[MACE-MPA-0 (machine-learned potential)] NbNi₂Rh (Pmmn, #59), (001) slab, slab thickness = 13.8 Å: E_surf = 2.50 J m-2
[BEEF-vdW] As₂BaIr₂ (I4/mmm, #139), (101) slab, slab thickness = 15.4 Å: N(E) within ~0.2 eV of E_F = 0.404 states/eV per atom
[LDA] Ag₃O₈PdSc₃ (C2/m, #12), neutral Sc vacancy (site 2 of 2), 30 atoms/cell (remark: doubtful: the moment doesn't fit the electron count, so bands are partly filled on this k-mesh): total spin moment per cell = 2.244 Bohr magnetons, largest single-site spin moment (m_max) = 0.593 Bohr magnetons
[PET-MAD-S 1.6 (machine-learned potential)] AsRh₄Sb₃Zr₄ (P-43m, #215): incompressibility = 136 GPa